- a free-standing (0001) film of 6 cation layers cut from hexagonal (P-3m1) La2O3, indexed on a 3.9 × 3.9 × 6.1 Å cell, 2×2 cell, bare, doped with 1 Y for La per 53 Å² cell, dopants in the middle layers: one-shot HSE06 on r2SCAN+rVV10 orbitals and geometries (remark: not checked against measurements; the k-mesh can miss a band edge) ionisation energy on the higher-vacuum-level side 6.45 eV, surface ionization potential on the side where the vacuum level lies lower 6.33 eV, higher-vacuum-level-side electron affinity 1.05 eV, electron affinity Eea of the termination with the lower vacuum energy 0.93 eV, theoretical bandgap (counting any surface states) 5.4 eV
- (010)-cut slab of θ-Al₂O₃ (C2/m) with 9 cationic layers and vacuum on both sides, indexed on a 11.8 × 2.9 × 5.6 Å cell, bare: one-shot HSE06 on r2SCAN+rVV10 orbitals and geometries (remark: this method missed its lab check; the k-mesh can miss a band edge) ionisation potential from the bulk valence band maximum averaged over the two faces 9.35 eV